Computed values

compound & symmetry & system & theory & remark & result & measured \\
\hline
polar Pca2₁ phase of ZrO$_{2}$ with 6.25 cat.% Y and 6.25 cat.% Nb & - & in-plane lattice fixed to the polar phase's (001) plane at 0% biaxial strain, most stable orientation of this phase, one Zr$_{28}$Y$_{2}$Nb$_{2}$O$_{64}$ special quasirandom structure & r²SCAN+rVV10 & not checked against measurements & energy difference from the polar Pca2_1 film, E − E$_{film}$(Pca2_1) 0.0 meV per formula unit & - \\
amorphous In-Ga-Zn oxide (In:Ga:Zn = 10:1:1) & - & In atom (bonded to 6 O; to 5 O without the defect; 3.64 Å from the defect) at an O vacancy (charge 0; the missing O was bonded to 3 In; nearest metals In at 1.3 Å, In at 1.9 Å, In at 2.5 Å, In at 3.6 Å and In at 3.6 Å) & LAK on r²SCAN geometries & such values missed their lab check, which had only other elements; a learned potential made the glass; includes a lasting rearrangement of the glass & nuclear quadrupole interaction constant C_Q(¹¹⁵In) -269 MHz & - \\
the aqueous cleavage of the Si-F bond of Si(SiH3)3-F (a cluster model of silicon after a halogen's etch) by OH⁻ & - & 4 further explicit waters, etchant at 1 mol/L, associative path & LC-ωPBE-D3(BJ)/SMD//B3LYP-D4 & this method missed its lab check; in ωB97M-V/SMD it lies below a neighboring minimum, so is no barrier from that side & ΔG at 25 °C from the separated reactants to the first transition state (Si–O bond formation with hydrogen transfer) 15.5 kJ mol⁻¹ & - \\
reduced-density amorphous InGaZnO$_{4}$ (ρ = 5.24 g cm⁻³) & - & O atom (bonded to 1 Ga and 2 Zn; to 1 In, 1 Ga and 1 Zn without the defect; 3.14 Å from the defect) at interstitial H (charge -1; as a hydroxyl; nearest metals Zn at 2.4 Å, Zn at 2.5 Å, Zn at 2.6 Å, In at 3.1 Å and Ga at 3.3 Å) & HSE06 on r²SCAN geometries & such values missed their lab check; a learned potential made the glass; metals trap two of the electrons, and in HSE06 such forms are almost never as stable as charge +1; includes a lasting rearrangement of the glass & oxygen-17 quadrupolar coupling C_Q 5.69 MHz & - \\
antipolar orthorhombic (Pbca) Hf0.5Zr0.5O2 with Pb on 9.38% of the cation sites and compensating vacancies on 4.69% of the O sites & - & stress-free, one quasi-random Zr15Hf14Pb3O61 cell & r²SCAN & not checked against measurements & smallest pseudocubic lattice constant 5.017 angstrom; intermediate-length cell edge in the pseudocubic setting 5.154 angstrom; maximum pseudocubic lattice parameter 5.294 angstrom & - \\
Si-alloyed anatase TiO$_{2}$ with 1 Si on the Ti sublattice per 16 formula units & - & unstressed P$\bar{4}$m2 structure & r²SCAN+rVV10 & not checked against measurements & effective coordination number of Si 6; max. Si displacement from ideal site 0.00 angstrom; max. O displacement from ideal site 0.20 angstrom & - \\
wurtzite Al$_{0.67}$Sc$_{0.33}$N with 8.33% Y on the cation sublattice & - & (0001) film, -1% epitaxial strain, one Al$_{28}$Sc$_{16}$Y$_{4}$N$_{48}$ SQS supercell & r²SCAN+rVV10 & - & V per cation 23.90 Å3; c-to-a ratio 1.545; u$_{avg}$ (wurtzite internal parameter) 0.3939; σ$_{in}$-plane, mean (+ tensile, − compressive) -2.6 GPa & - \\
wurtzite AlN with 12.5% Sc on the cation sublattice & - & no applied stress, one quasirandom Al$_{42}$Sc$_{6}$N$_{48}$ supercell, single-domain homogeneous reversal by way of the h-BN-type structure & HSE06 on r²SCAN+rVV10 geometries & not checked against measurements & energy barrier for polarization reversal 162.1 meV per formula unit & - \\
Mo(NH$_{2}$)(CO)* dissociation to Mo(NH)(CO)* and H* on the Mo/N termination of β-Mo$_{2}$N(001) & - & - & harmonic transition-state theory on rev-vdW-DF2 & this method missed its lab check on barriers & decadic logarithm of the forward rate coefficient in s⁻¹ at 200 °C 1.4; decadic logarithm of the forward rate coefficient in s⁻¹ at 300 °C 3.4; decadic logarithm of the forward rate coefficient in s⁻¹ at 400 °C 4.9; base-10 logarithm of the per-site reverse rate constant in s⁻¹ at 300 °C and unit coverages 2.0 & - \\
gaseous HfCp(NMe2)3 & - & name: (cyclopentadienyl)tris(dimethylamido)hafnium & B2GP-PLYP-D3(BJ)//ωB97X-D3(BJ) & not checked against measurements & ionisation energy (vertical) 7.14 eV; adiabatic ionization potential 6.72 eV & - \\
alpha-quartz silicon dioxide & P3$_{2}$21, trigonal & defect pair of a H interstitial defect and Ge substituting for Si, charge -1, C1 symmetry, local vibrational mode: the highest of 2, mainly a stretch of O-H & PBEsol at r²SCAN's lattice & the structure may be metastable in r2SCAN; rough, as the stretch pulls hard on its neighbours & harmonic vibrational wavenumber 3029 cm-1 & - \\
Ta(110) with 0.8×10¹⁴ Cl/cm² on its terrace & - & etch step *TaCl3 + *Cl → TaCl4(g) (the Ta is an adatom, and takes Cl from the terrace), surface area of 1.23 nm² per cell & r²SCAN+rVV10 & not checked against measurements; its electronic state is in doubt & reaction energy with the products still adsorbed 0.75 eV & - \\
Ge-O bond breaking by HF$_{2}$⁻(aq) in GeO$_{2}$ modeled as a GeCl$_{3}$-OGeH$_{3}$ cluster & - & associative pathway, 3 additional explicit waters, etchant concentration 1 mol/L & ωB97M-V/C-PCM//B3LYP-D4 & this method missed its lab check; rough, as its top isn't a saddle & ΔG‡ at 25 °C (maximum rise in G from the reactants or any prior minimum) 50.0 kJ mol⁻¹; log10 of the reaction rate per bond in 1/s from the Eyring equation at 25 °C with 1 M etchant 4.0 & - \\
gas-phase reaction GeH2(py) → GeH2 + pyridine & - & py: pyridine & a collision-limit estimate on ωB97M-V//PBE0-D3(BJ) & not checked against measurements & upper-limit estimate of log10(k$_{∞}$ / s⁻¹) at T = 200 °C 5.8; upper-limit estimate of log10(k$_{∞}$ / s⁻¹) at T = 300 °C 7.7; upper-limit estimate of log10(k$_{∞}$ / s⁻¹) at T = 400 °C 9.1 & - \\
Y in place of Al at the 180° domain wall on (21-30) in wurtzite AlN & - & an IDB* with a kink every 2½ cells, whose step moves those kinks, at -2% biaxial strain across the polar axis, charge 0, one defect per 81 Å² of wall & LDA on r²SCAN+rVV10 geometries & not checked against measurements; a deeper place may be missing & defect binding energy at the domain wall, where positive values favor binding 0.066 eV & - \\
Ru & P63/mmc & adsorbed atomic N on the (0001) surface, unreconstructed, with the A step (close-packed, with a square microfacet), on the vicinal (01-19) surface with terraces 10.5 Å wide on average, between A and B steps in turn, one N per 8.1 Å of step, with N at the step, in an hcp hollow, bonded to 2 Ru of the step's edge and 1 Ru of the terrace & GGA-PBEsol & converged only to about 0.04 eV & work-function shift Δφ with respect to the clean surface 0.09 eV & - \\
initially bare amorphous HfO$_{2}$ surface at an adsorbed HF coverage of 7.5 nm⁻² & - & removal of one surface atom as HfF4(g), surface area of 1.20 nm² per cell & HSE06//r²SCAN+rVV10 & not checked against measurements; a rebuilt layer, which a real surface needn't reach; an upper bound; one patch of a glass that a learned potential made & E$_{removal}$ (easiest site found, any ligands from the surface) 3.01 eV & - \\
zinc-blende Ge$_{0.5}$Si$_{0.5}$ & - & Li interstitial defect, at the chemical-potential limit giving the lowest formation energy, Δμ(Li) = -0.6 eV (elemental reference) & r²SCAN with HSE06 band edges + a hydrogenic model with r²SCAN's band mass & a lower state may be missing; not checked against measurements & formation energy (charge 0, Fermi level at VBM) 1.21 eV & - \\
diamond-cubic Ge & Fd-3m & interstitial Cu & DD-RSH-CAM + a hydrogenic model with r²SCAN's band mass & an unsure finite-size correction; a lower state may be missing; spin-orbit coupling matters here, and is left out; too shallow, from the light mass at Γ; less sure for a partly filled d or f shell; this method missed its lab check & (+/0) level relative to the valence band maximum 0.71 eV; (+/0) level's depth below the conduction band minimum 0.00 eV & Ge (Fd-3m): defect level above the valence band 0.23 eV (single crystal, for Cu, interstitial, deep donor, DLTS) \\
polar o-phase ZrO$_{2}$:Ge (12.5% of cations) with the Ge atoms clustered on neighbouring sites & - & fully relaxed Zr$_{28}$Ge$_{4}$O$_{64}$ supercell & r²SCAN & not checked against measurements & mean high-frequency relative permittivity 4.93 & - \\
bare Pt(111) & - & reaction RuO4 → RuO3* + O*, 1.07 nm² cell & r²SCAN+rVV10 & a structure isn't fully relaxed & d$_{TS}$(Ru–O) of the bond cleaved in the reaction 2.07 angstrom; lower bound on the imaginary frequency along the reaction coordinate at the transition state 118 cm-1; zero-point energy of the transition state less that of the separated reactants -0.03 eV & - \\
gaseous MoCl2 & - & name: molybdenum dichloride & ωB97M-V without VV10//ωB97X-D3(BJ) & not checked against measurements & electronic contribution to the mean static polarizability 10.7 Å3 & - \\
amorphous gallium-zinc oxide (5:1 Ga:Zn) & - & 12 non-hydroxyl O atoms (those within 4 Å of the defect) at interstitial H (charge -1; as a hydroxyl; nearest metals Ga at 2.3 Å, Ga at 2.4 Å, Ga at 2.4 Å, Ga at 2.9 Å and Ga at 3.0 Å) & r²SCAN & not checked against measurements; a learned potential made the glass; metals trap two of the electrons, and in HSE06 such forms are almost never as stable as charge +1; without the cell's charged background, about 0.2 eV higher per unit of positive charge & mean O 1s ΔBE (initial state, same atoms, defective minus defect-free) -0.33 eV & - \\
prereaction complex for the ligand exchange MoO$_{2}$F$_{2}$(g) + Al(CH$_{3}$)$_{2}$Cl(g) → MoO$_{2}$ClF(g) + Al(CH$_{3}$)$_{2}$F(g) & - & multiplicity: singlet & ωB97X-D3(BJ) & - & entropy change from the isolated reactants at 298 K and 1 bar -178.3 J/(mol K); length of the additional O-Al bond between the two reactants 1.88 angstrom; Mayer bond order for the additional inter-reactant O-Al bond 0.57; Hirshfeld charge of the first reactant fragment 0.00 e & - \\
zinc-blende gallium(III) arsenide & - & Ga interstitial, q = +1 & r²SCAN & such values missed their lab check; one k-point can split like atoms by about 0.3 eV & initial-state As 3d BE shift vs. the perfect crystal (avg. of 6 atoms, 2.9 Å from defect center) 0.39 eV & - \\
gas-phase reaction Ru(Me-amd)2 → Ru(Me-amd) + Me-amd & - & Me-amd: N,N'-dimethylacetamidinato & PBE0-D3(BJ) & not checked against measurements; a ground state's spin is unsure & bond strength as the dissociation enthalpy at T = 298 K 429.7 kJ mol⁻¹; ΔS$_{rxn}$ at 298 K and 1 bar 204 J/(mol K) & - \\
single Au atom on suspended 1H-MoS$_{2}$ monolayer with a nearest opposite-face pair of S vacancies at 2% biaxial tension & - & - & r²SCAN+rVV10 & this method missed its lab check; the top is a crossing of two electronic states & transition-state energy relative to the isolated atom, for passage through the sheet -1.33 eV; E$_{TS}$ for penetration vs. bulk Au 2.49 eV; energy of the penetration transition state referenced to the adatom on the pristine sheet -0.27 eV & - \\
polar orthorhombic (Pca21) ZrO2 with Y on 12.5% of the cation sites and Ta on 12.5% of the cation sites & - & stress-free, one quasi-random Zr24Y4Ta4O64 cell & r²SCAN+rVV10 & not checked against measurements & isotropic aggregate bulk modulus, (K$_{V}$ + K$_{R}$)/2 196 GPa; VRH shear modulus 103 GPa & - \\
amorphous InGaZnO_x (In/Ga/Zn molar ratio 2/2/1) & - & O atom (bonded to 2 In, 1 Ga and 1 Zn at 1.90 to 2.25 Å), pristine structure from quench run 1 & r²SCAN with semicore states & such values missed their lab check; a learned potential made the glass & oxygen-17 quadrupolar coupling C_Q -2.52 MHz & - \\
wurtzite Al0.67Sc0.33N with La on 4.17% of the cation sites & - & stress-free, one quasi-random Al30Sc16La2N48 cell & r²SCAN+rVV10 & - & mean Born effective charge of Al, ⊥ c 2.65 e; mean transverse (Born) effective charge Z*$_{T}$ of Al for displacement and polarization along c 2.74 e; mean Born effective charge of Sc, ⊥ c 3.04 e; mean transverse (Born) effective charge Z*$_{T}$ of Sc for displacement and polarization along c 3.29 e; mean Born effective charge of La, ⊥ c 3.86 e; mean transverse (Born) effective charge Z*$_{T}$ of La for displacement and polarization along c 3.77 e & - \\
*AlBrCl → *AlCl + *Br on Al$_{3}$Ta(110) (Al-terminated) & - & - & r²SCAN+rVV10//rev-vdW-DF2 & the same calculation in rev-vdW-DF2 missed its lab check & energy barrier for the surface reaction from the adsorbed initial state 0.68 eV & - \\
the gas-phase dissociative ionization e⁻ + ZnCl2(py) → ZnCl(py)⁺ + Cl + 2 e⁻ & - & py: pyridine & B2GP-PLYP-D3(BJ)//ωB97X-D3(BJ) & not checked against measurements & E$_{th}$ (thermochemical, 0 K) 10.26 eV & - \\